DFT results

r²SCAN run on Zr8C5N3 (R-3m), neutral Zr vacancy, site 6c at 0 0 0.25, Zr-rich finished: E_form = 5.80 eV